[WC] ordered Mg0.75Zn0.25S (P-43m): strong optical absorption onset E_onset at 10 μm⁻¹ = 3.812 eV, reflectance (589 nm) = 16.54 %, 589 nm refractive index = 2.371, extinction coefficient k at 589 nm = 0.000, 193 nm refractive index = 2.086, extinction coefficient k at 193 nm = 1.827